{"formula": "Co2Cu3Pd3", "sg": "Pmmn, orthorhombic", "case": "2 + 2 superlattice", "xc": "r2SCAN", "average distance between Pd and its 12 nearest neighbours [Å]": 2.681}